First-principles data

According to r²SCAN+rVV10, SrBa3Te2Se2 (Pm) has a rigidity modulus of 22 GPa and an elastic modulus of 55 GPa.
According to r²SCAN, Co2MgY2 (Immm) has a rigidity modulus of 29 GPa and an elastic modulus of 77 GPa.
At the PBEsol level, Zn3Ba5 (I4/mcm) shows a rigidity modulus of 5 GPa and an elastic modulus of 13 GPa.
At the PBEsol level, GaCuLa4As2F2 (P6_3/mmc) shows a rigidity modulus of 34 GPa and an elastic modulus of 89 GPa.